r²SCAN run on ReRuB2 (space group P-6m2, No. 187), (10-11) facet finished: γ_surf = 3.16 J/m²
r²SCAN run on TmGeO (space group P-3m1), (10-11) surface finished: γ_surf = 1.05 J/m²